| Compound | System | Theory | Remark | Binding energy of the Mo 3d5/2 photoemission line (zero at the Fermi level, calibrated using one measured line) [eV] | ΔE$_{B}$(Mo 3d5/2) relative to the substrate line [eV] | Initial-state contribution to the Mo 3d5/2 core-level shift relative to the substrate peak [eV] | Final-state contribution to the Mo 3d5/2 core-level shift relative to the substrate peak [eV] |
|---|---|---|---|---|---|---|---|
| bare Mo(110) | surface Mo atom (bonded to 10 Mo, and to C of the adsorbate; 0.1 Å above the adsorbate-free surface's top heavy atom) beside reacted COS (split into CO (on Mo) and S (on Mo)), coverage 0.89 per nm² | r2SCAN ΔSCF on r2SCAN+rVV10 geometries | its lab check passed, but had no case like this; other products may be lower | 227.76 | -0.14 | -0.11 | -0.03 |